Calculated properties

V_C–Sc_Si in 4H-SiC (4H polytype, charge -2, spin 1/2, on the hexagonal site of C and the quasi-cubic site of Si, about Cs symmetry, nucleus: Si with 3 C at 1.91 to 1.92 Å, 2.67 Å from the atom with the most spin) was studied in r2SCAN on HSE06 geometries, where its spin density integrated over the atom's Voronoi cell equals 0.019 electrons.
Within HSE06, Ta_Hf–S_O in monoclinic HfO2 (charge -1, spin 1, on the O site with 3 Hf at a mean 2.08 Å, about C1 symmetry, nucleus: Hf with 6 O at 2.03 to 2.26 Å and 1 S at 2.53 Å, 3.49 Å from the atom with the most spin) is found to have a spin density integrated over the atom's Voronoi cell of 0.014 electrons, a net s-electron spin within the atom's projector augmented-wave sphere of 0.001 electrons and an integrated d spin density inside the atomic PAW sphere of 0.010 electrons.
F_O–C_O in monoclinic ZrO2 in P2_1/c, no. 14 (charge 0, spin 1/2, on the O site with 4 Zr at a mean 2.21 Å and the O site with 3 Zr at a mean 2.09 Å, about C1 symmetry, nucleus: O with 4 Zr at 2.14 to 2.30 Å, 2.75 Å from the atom with the most spin) was studied in r2SCAN on HSE06 geometries (remark: this charge is never the stable one), where its spin density integrated over the atom's Voronoi cell equals 0.040 electrons.
Pt_Si–In_Si in diamond cubic Si in Fd-3m, no. 227 (charge 0, spin 1/2, about Cs symmetry, nucleus: Si with 3 Si at 2.32 to 2.34 Å and 1 In at 2.54 Å, 6.22 Å from the atom with the most spin) was studied in r2SCAN on HSE06 geometries, where its spin density integrated over the atom's Voronoi cell equals 0.052 electrons.